With r²SCAN on HSE06 geometries, we obtain for a vacancy–Ga defect pair (V(In)–Ga(In)) in bixbyite In₂O₃ (charge 0, spin 1/2, on the In site with 6 O at a mean 2.19 Å and the In site with 6 O at a mean 2.19 Å, about C1 symmetry, nucleus: O with 4 In at 2.17 to 2.23 Å, 3.6 Å from the atom with the most spin) a nuclear quadrupole coupling constant of ¹⁷O of -1.13 MHz and a Voronoi spin population of the atom of 0.022 electrons.
With r²SCAN+rVV10, we obtain for a C atom (in C7H11NZr; bonded to H, 2 C and Zr; one of 5 alike) of the adsorbed product of the step O-Zr(C5H5)(NMe2)2* + H → O-Zr(C5H5)(NMe2)* + HNMe2 (earlier: ZrCp(NMe2)3 binds at O-H and loses NMe2 as HNMe2) on α-cristobalite SiO2(101) with 4.9 single silanols per nm² (coverage 0.61 per nm²) (remark: the product may have lower forms) a C-H bond distance of 1.08 angstrom, a d_min(C–C) of 1.42 angstrom, a longest C-C bond distance of 1.43 angstrom, a C-Zr bond distance of 2.45 angstrom and a height z (z = 0 at the top heavy atom of the adsorbate-free surface) of 3.4 angstrom.
With DFT (PBEsol), we obtain for 11 atomic planes of B1 TaN(111), Ta-terminated, between CsCl-type NiAl(110) electrodes (listed from the bottom up, matched at 8:11:8 surface cells, strained by up to 2.4%, each crystal's close-packed rows turned from the last one's by 8° then 8°) (remark: the same calculation in r2SCAN missed its lab check; an idealized interface; a layer is distorted or partly rebuilt; a lower structure may exist) a work of adhesion of the top NiAl on TaN of 4.19 J m⁻².
With HSE06-D3(BJ)//r²SCAN+rVV10, we obtain for the etch step *NH2 + *NH → *N + NH3(g) (NH3 forming from NH2 and a neighbouring NH; once the site has reacted with 3 HCl) on bare GaN(10-10) (0.99 nm² cell) (remark: not checked against measurements; the initial surface may have a lower form) a kinetic barrier of 3.36 eV and a reverse barrier height measured from the adsorbed product state of 0.65 eV.
Calculations on one Ru atom on a free-standing 1H-MoTe₂ sheet with an O impurity on one Te site of the upper surface with rev-vdW-DF2 on r²SCAN+rVV10 geometries (remark: the same calculation in r2SCAN+rVV10 missed its lab check) yield an E_bind at the most favourable binding site, free-atom reference, positive when bound of 4.71 eV, an energy at the penetration transition state, referenced to the free atom of -2.84 eV, an energy at the most stable site relative to an adatom on the pristine sheet of -1.69 eV and a transition-state energy for passing through the sheet, relative to an adatom on the pristine sheet of 0.17 eV.
Calculations on an N dangling bond (backed by two Ga and one Al) near the interface of Si3N4 on the polar faces of Al0.25Ga0.75N (1.0 Å into the Al0.25Ga0.75N from interface 2, the N face, (000-1), of Al0.25Ga0.75N against Si3N4, total charge 0, reaction: N• + H2 → N-H + H) with RPBE (remark: one path at one site in one model; the bonds that change differ from those named; the released atom ends up bonded, not free; an end point may not be fully relaxed; more than one step, with one saddle converged; the path dips below its end; not checked against measurements) yield a reverse energy barrier of 0.56 eV.
Calculations on an O atom (bonded to 2 Ga and 2 Zn; 3.55 Å from the defect) at an O vacancy (charge +2; the missing O was bonded to 1 Ga and 3 Zn; nearest metals Ga at 2.1 Å, Zn at 2.2 Å, Zn at 2.4 Å, Zn at 3.1 Å and Zn at 3.1 Å) in amorphous Ga-Zn-O with Ga:Zn = 1:2 with DFT (r2SCAN) (remark: such values missed their lab check; a learned potential made the glass) yield an oxygen-17 quadrupolar coupling C_Q of -2.11 MHz and a ηQ of 0.52.
With rev-vdW-DF2, we obtain for ZnI2 [I41/acd] an atomic volume of 37.4 Å^3/atom.
Calculations on the gas-phase dissociative ionization e⁻ + SiMe(OH) → Si(OH) + CH3⁺ + 2 e⁻ with ωB97M-V//ωB97X-D3(BJ) (remark: not checked against measurements) yield a 0 K thermochemical limit for the reaction of 12.97 eV.
With ωB97M-V//ωB97X-D3(BJ), we obtain for the gas-phase dissociative ionization e⁻ + SiMe2(NC4H8) → SiMe2⁺ + NC4H8 + 2 e⁻ (ligand: pyrrolidino) (remark: not checked against measurements) a 0 K thermochemical limit for the reaction of 10.49 eV.
With ωB97X-D3(BJ), we obtain for gaseous SiBr3I⁺ (doublet, cation of: tribromoiodosilane) a highest Hirshfeld spin population among the bromine atoms of 0.30 and a Hirshfeld spin on I of 0.70.
With rev-vdW-DF2, we obtain for surface-bound Mo(CO)₃ on silicon-terminated tetragonal MoSi₂(112) a shortest Mo–Si bond length between adsorbate and surface of 2.69 angstrom, a shortest Mo(adsorbate)–Mo(surface) bond length of 3.31 angstrom, an intra-adsorbate Mo–C bond length of 2.00 angstrom and an intra-adsorbate C–O bond length of 1.16 angstrom.
With DFT (r2SCAN), we obtain for an In atom (bonded to 6 O; 3.03 Å from the defect) at interstitial H (charge +1; as a hydroxyl; nearest metals In at 2.6 Å, In at 2.7 Å, In at 2.7 Å, Ga at 2.9 Å and In at 3.0 Å) in amorphous InGaZnO_x (In/Ga/Zn molar ratio 10/1/1) (remark: not checked against measurements; a learned potential made the glass; without the cell's charged background, about 0.2 eV higher per unit of positive charge; with the core hole its sign may differ) an In 1s BE shift (initial state only) vs. mean In BE of the defect-free film of -0.13 eV and a defect-induced initial-state shift in the In 1s binding energy of the same atom of 0.42 eV.
Calculations on an O atom (neighbours Ga at 1.86 Å (which has 5 O), Ga at 1.93 Å (4 O), Ga at 1.99 Å (4 O), Zn at 2.38 Å (5 O); 2.2 Å from the defect) at an O vacancy holding one H (charge +1; as H on metal; the missing O was bonded to 3 Ga; nearest metals Ga at 1.8 Å, Ga at 2.0 Å, Ga at 2.2 Å, Ga at 3.1 Å and Zn at 3.1 Å) in amorphous InGaZnO_x (In/Ga/Zn molar ratio 1/4/1) with LAK ΔSCF on r²SCAN geometries (remark: not checked against measurements; a learned potential made the glass; without the cell's charged background, about 0.2 eV higher per unit of positive charge) yield an O 1s binding energy relative to the average for oxygen in the defect-free film of 1.00 eV.
With RPBE//rev-vdW-DF2, we obtain for the elementary step *MoO₂Cl₂ + *BH₂ → *MoO₂Cl + *BH₂Cl on the Mo(321) surface (remark: only an estimate, as no saddle converged; further bonds break past the saddle) a reaction barrier referenced to the separately adsorbed reactants of 1.56 eV.
Calculations on an isolated neutral V–Rb atom pair (lowest electronic state found, relative to the separate atoms) with scalar-relativistic PBE0 (remark: not checked against measurements) yield a V(r = 0.6 Å) of 832.2 eV, a V(r = 0.7 Å) of 507.3 eV, a V(r = 0.8 Å) of 314.8 eV, a V(r = 0.9 Å) of 197.1 eV, a V(r = 1 Å) of 127.1 eV and a V(r = 1.1 Å) of 83.39 eV.
Calculations on the reaction GaCl3(g) → GaCl2* + Cl* (dissociative adsorption) at the two atoms of one dimer (bare Ge and bare Ge) on otherwise Cl-covered Ge(001) with a (2×1) reconstruction (2.56 nm² cell) with RPBE//r²SCAN+rVV10 (remark: r2SCAN+rVV10 missed its lab check on barriers; a higher saddle may lie on the way; a lower path may exist; the saddle covers only a later part of the step) yield an activation barrier relative to the start of the reaction pathway of -0.01 eV, a ΔE‡ measured from the infinitely separated reactants of -0.40 eV and a barrier for the reverse reaction of 0.14 eV.
With r²SCAN-D4//ωB97X-D3(BJ), we obtain for the gas-phase dissociative electron attachment e⁻ + GaMe2(SMe) → GaMe(SMe) + CH3⁻ (remark: not checked against measurements) a 0 K thermochemical limit for the reaction of 3.05 eV.
With DFT (r2SCAN), we obtain for substitutional Ru on the Si site (Ru(Si)) in TiSi₂ [No. 70] (with a the shortest axis and c the longest) an Ω_rel (supercell size: 192 sites) of 3.4 Å³, a separation between the defect atom and its nearest Ti neighbour of 2.53 angstrom, an off-centre displacement of the Ru defect atom from its site of 0.30 angstrom and a Bader charge of the Ru defect atom of -0.93 e.
Calculations on the gas-phase dissociative ionization e⁻ + Al(NMe2)2 → Al(NMe2) + NMe2⁺ + 2 e⁻ with CCSD(T)//ωB97X-D3(BJ) (remark: not checked against measurements; a ground state's spin is unsure; the ion is taken intact, though it has a lower isomer) yield a 0 K thermochemical limit for the reaction of 10.95 eV.
Calculations on the gas-phase dissociative ionization e⁻ + SiMe3(nPr) → SiMe3⁺ + nPr + 2 e⁻ with B2GP-PLYP-D3(BJ)//ωB97X-D3(BJ) (remark: not checked against measurements) yield a 0 K thermochemical limit for the reaction of 9.88 eV.
With DFT (PBEsol), we obtain for Ce-doped ZrO₂ in the polar Pca2₁ phase, 12.5% of cation sites, with the dopants aggregated on neighbouring sites (stress-free, Zr28Ce4O64 cell) (remark: not checked against measurements) a B_VRH of 205 GPa and a polycrystalline shear modulus in the Hill approximation of 94 GPa.
With DFT (LDA), we obtain for polar orthorhombic (Pca21) Hf0.5Zr0.5O2 with Ba on 3.12% of the cation sites and compensating vacancies on 1.56% of the O sites ((001) film at +1% biaxial strain, one quasi-random Zr16Hf15BaO63 cell, single domain, axis 1 the long one and 3 along the polarization as counted from fluorite) (remark: not checked against measurements) an elastic constant C44 of 86 GPa, an elastic constant C55 of 84 GPa and an elastic constant C66 of 114 GPa.
Calculations on atomic S adsorbed on Ir(111), with a quarter layer of O in fcc hollows (2×2) (coverage 0.98 per nm²) with vdW-DF2 (remark: not checked against measurements) yield an electronic adsorption energy ΔE_ads, exothermic negative of -3.90 eV.